DFT-r2SCAN gives a Li dopant on a Ga site adjacent to a Fe dopant on a Ga site (Li(Ga)–Fe(Ga)) in wurtzite GaN (charge -2, Cs symmetry, local vibrational mode: the 6th highest of 9, mainly a stretch of N-Li, in a phonon gap) a kinetic energy distribution (KED) fraction for the Li atom in the defect of 0.45, a modal KE fraction (N neighbour, 2.05 Å from defect Li) of 0.42, a fractional contribution to the mode kinetic energy from a Fe atom in the neighbourhood of the defect of 0.02 and an inclination to the c axis of the motion of the lithium atom in the defect of 57 °.